DFT results

[r2SCAN+rVV10] BaC2S2O6F6 [C2/c]: energy above hull = 118 meV/atom, cohesive energy = 4.61 eV/atom, density = 3.12 g/cm³
[r²SCAN] orthorhombic IrO5Sr2 [No. 62]: energy above hull = 2 meV/atom, cohesive energy = 5.18 eV/atom, density = 6.87 g/cm³, formation energy with spin-orbit coupling = -2.075 eV/atom
[r2SCAN+U] rhombohedral B6CrInO18Sr6 [No. 148]: energy above hull = 0.0 meV/atom, density = 4.52 g/cm³
[r2SCAN+rVV10] monoclinic As2BaGa2 [No. 14]: energy above hull = 0.0 meV/atom, cohesive energy = 3.70 eV/atom, density = 5.56 g/cm³; vs experiment: As2BaGa2 (phase not stated): density 5.53 g/cm³ (200 K, calculated from X-ray cell)